Computed values

## La2AlSe5 in C2/m
r2SCAN+rVV10 results
computed band-gap energy: 1.15 eV

## LaPtNbO6 in P-1
HSE06 results
computed band-gap energy: 2.10 eV

## rhombohedral CdIn4C4H10F12 in R3m, rhombohedral
r²SCAN results
computed band-gap energy: 0.83 eV

## triclinic Ba2InCrN4 (barium indium chromium nitride) in P-1, triclinic
r²SCAN results
computed band-gap energy: 0.00 eV

## Mg2Ti2Se5 in C2/c
r2SCAN+rVV10 results
computed band-gap energy: 0.07 eV

## monoclinic CoGaNbO6 (cobalt gallium niobium oxide) in P2/c, monoclinic
r2SCAN+U results
computed band-gap energy: 1.38 eV

## Mg2FeScMo2O8 in Pmma
HSE06 results
computed band-gap energy: 1.70 eV

## triclinic NaLiCuOF2 in P1, triclinic
r²SCAN results
computed band-gap energy: 0.31 eV

## orthorhombic Ta-Rh-Cu compound TaRhCu in Imm2, orthorhombic
r²SCAN results
computed band-gap energy: 0.00 eV

## trigonal Mn2TcO6 (manganese technetium oxide) in P-31m, trigonal
HSE06 results
computed band-gap energy: 2.15 eV

## rhombohedral Cs-Au-Sn compound Cs5AuSn4 in R-3, rhombohedral
r2SCANh results
computed band-gap energy: 1.34 eV

## trigonal MgB12H9 in P-3m1, trigonal
r²SCAN results
computed band-gap energy: 4.66 eV

## YbSiN2 in P21/c
HSE06 results
computed band-gap energy: 2.76 eV

## orthorhombic AgZn2InSe4 (silver zinc indium selenide) in Pmn21, orthorhombic
HSE06 results
computed band-gap energy: 1.60 eV

## VMn in Pm-3m
OFR2 results
computed band-gap energy: 0.00 eV

## Ba3Mn2Sc2Si2O5 in I4/mmm
r²SCAN results
computed band-gap energy: 0.00 eV

## monoclinic La-Ru compound La3Ru7 in P21/m, monoclinic
r²SCAN results
computed band-gap energy: 0.00 eV

## orthorhombic SrMnSiO5 in Pnma, orthorhombic
r2SCAN+U results
computed band-gap energy: 1.33 eV

## Hf2VN4 in Pnma
r²SCAN results
computed band-gap energy: 0.00 eV

## monoclinic Au2RuSe3 (gold ruthenium selenide) in P21, monoclinic
r2SCAN+rVV10 results
computed band-gap energy: 0.69 eV

## monoclinic MgSiO3 in Cc, monoclinic
DD-r2SCANH results
computed band-gap energy: 8.93 eV
measured: MgSiO3 (enstatite, Pbca): band gap = 8.8 eV (300 K, normal-incidence specular reflectance)

## MgCd2ZnSi4As8 in P-4
HSE06 results
computed band-gap energy: 1.81 eV

## tetragonal Ge3As2Se3 in P4/mmm, tetragonal
r2SCAN+rVV10 results
computed band-gap energy: 0.00 eV

## GdIrSi in P213
r²SCAN results
computed band-gap energy: 0.00 eV

## orthorhombic Ti2Zn3Si (titanium zinc silicide) in Cmcm, orthorhombic
PBEsol results
computed band-gap energy: 0.00 eV

## monoclinic Bi4Te5Se in P2/m, monoclinic
rev-vdW-DF2 results
computed band-gap energy: 0.17 eV

## triclinic ZnGaSi2P4 in P1, triclinic
r2SCAN+rVV10 results
computed band-gap energy: 0.48 eV

## orthorhombic Li2(OH)Cl in Pnma, orthorhombic
HSE06 results
computed band-gap energy: 6.87 eV

## tetragonal Cu-Sn-Bi compound CuSn2Bi3 in P4/mmm, tetragonal
r2SCAN+rVV10 results
computed band-gap energy: 0.00 eV

## wolframite-type ScTaO4 in P2/c
HSE06 results
computed band-gap energy: 5.83 eV

## Ge3MoN3 in P4/nmm
r²SCAN results
computed band-gap energy: 0.00 eV

## Ti2RuSi in F-43m
r²SCAN results
computed band-gap energy: 0.00 eV